compound & space group & case & functional & remark & result \\
\hline
gallium mononitride & - & (0001) plane strained biaxially by +3%, remaining dimensions unchanged & GFN1-xTB (tight binding) & - & energy relative to the unstrained cell 16.16 meV/atom; mean in-plane stress, positive in tension 6.143 GPa \\
TaNb3P4 & No. 5 & -1.5% equibiaxial strain in (010) & GGA-PBEsol & - & energy relative to the unstrained cell 8.728 meV/atom; mean in-plane stress, positive in tension -6.108 GPa \\
Al4SbP3 & P-43m & +2% uniaxial strain along [001] & GGA-PBE & - & energy relative to the unstrained cell 2.237 meV/atom; uniaxial stress, positive in tension 1.564 GPa \\
CdHgO2 & P4/mmm & +3% biaxial strain in the (001) plane & PET-OMat-S (machine-learned potential) & - & energy relative to the unstrained cell 7.030 meV/atom; mean in-plane stress, positive in tension 2.391 GPa \\
wurtzite AlSb & P63mc & +2.25% biaxial strain in the (0001) plane, other dimensions held & CHGNet 0.3.0+D3(BJ) (machine-learned potential) & - & energy relative to the unstrained cell 9.115 meV/atom; mean in-plane stress, positive in tension 2.180 GPa \\
rutile hafnium(IV) oxide & - & +1.6% equibiaxial strain in (001) & CHGNet 0.3.0 (machine-learned potential) & - & energy relative to the unstrained cell 6.456 meV/atom; mean in-plane stress, positive in tension 5.032 GPa \\
TaCr5N6 & No. 187 & -1.5% equibiaxial strain in (0001) & MACE-MPA-0 (machine-learned potential) & - & energy relative to the unstrained cell 5.415 meV/atom; mean in-plane stress, positive in tension -6.721 GPa \\
Pb5S3Te2 & I4/mmm & -0.75% biaxial strain in the (110) plane & rev-vdW-DF2 & - & energy relative to the unstrained cell 1.391 meV/atom; mean in-plane stress, positive in tension -0.971 GPa \\
Au4InSn & C2 & -0.8% biaxial strain in the (001) plane & PET-MAD-S 1.6 (machine-learned potential) & doubtful & energy relative to the unstrained cell 1.232 meV/atom; mean in-plane stress, positive in tension -1.077 GPa \\
Cd4Hg2SSe5 & P3m1 & +1.6% biaxial strain in the (11-20) plane & PET-OMAD-S (machine-learned potential) & - & energy relative to the unstrained cell 3.062 meV/atom; mean in-plane stress, positive in tension 1.126 GPa \\
Sr2ZrO4 & No. 55 & (010) plane strained biaxially by +1%, remaining dimensions unchanged & rigid-ion Morse (force field) & - & energy relative to the unstrained cell 2.373 meV/atom; mean in-plane stress, positive in tension 2.405 GPa \\
hexagonal-diamond Ge & P63/mmc & -0.75% uniaxial strain along [11-20] & GFN1-xTB (tight binding) & - & energy relative to the unstrained cell 0.400 meV/atom; uniaxial stress, positive in tension -0.694 GPa \\
Nb2W3C2N3 & No. 6 & (010) plane strained biaxially by +3%, remaining dimensions unchanged & PET-OMat-S (machine-learned potential) & - & energy relative to the unstrained cell 47.45 meV/atom; mean in-plane stress, positive in tension 21.97 GPa \\
CdGa2GeN4 & No. 82 & +0.75% equibiaxial strain in (001) & SevenNet-l3i5 (machine-learned potential) & - & energy relative to the unstrained cell 0.872 meV/atom; mean in-plane stress, positive in tension 1.458 GPa \\
WMoSe4 & Pmmn & -3% uniaxial strain along [001] & GFN1-xTB (tight binding) & - & energy relative to the unstrained cell 8.587 meV/atom; uniaxial stress, positive in tension -4.919 GPa \\
Y3Sc2AlN6 & P3m1 & -2.4% uniaxial strain along [11-20] & GGA-PBE & - & energy relative to the unstrained cell 6.359 meV/atom; uniaxial stress, positive in tension -6.802 GPa \\
IrCu3Al8 & C222 & +1.5% biaxial strain in the (010) plane & PET-OMAD-S (machine-learned potential) & - & energy relative to the unstrained cell 3.013 meV/atom; mean in-plane stress, positive in tension 2.091 GPa \\
CuAlTi2O6 & R3 & +1.2% biaxial strain in the (0001) plane & MACE-MPA-0 (machine-learned potential) & - & energy relative to the unstrained cell 3.792 meV/atom; mean in-plane stress, positive in tension 4.926 GPa \\
Sn4S7Se & P3m1 & -1.2% biaxial strain in the (0001) plane & PBE+D3(BJ) & - & energy relative to the unstrained cell 3.104 meV/atom; mean in-plane stress, positive in tension -1.805 GPa \\
silver orthothiophosphate & No. 31 & +1.2% equibiaxial strain in (001) & SevenNet-0 (machine-learned potential) & - & energy relative to the unstrained cell 1.885 meV/atom; mean in-plane stress, positive in tension 0.642 GPa \\
In3GaN4 & No. 6 & uniaxial strain ∥ [010]: +3% & GGA-PBEsol & - & energy relative to the unstrained cell 6.412 meV/atom; uniaxial stress, positive in tension 4.765 GPa \\
zirconium(IV) oxide & No. 60 & sheared by +6.75% between the [100] and [001] axes & rigid-ion Morse (force field) & - & energy relative to the unstrained cell 27.27 meV/atom; shear stress 10.09 GPa \\
In7P4As3 & No. 8 & -1.2% equibiaxial strain in (001) & GGA-PBEsol & - & energy relative to the unstrained cell 3.341 meV/atom; mean in-plane stress, positive in tension -1.509 GPa \\
Ga2AsBi & No. 115 & -0.75% equibiaxial strain in (110) & r²SCAN & - & energy relative to the unstrained cell 0.819 meV/atom; mean in-plane stress, positive in tension -0.668 GPa \\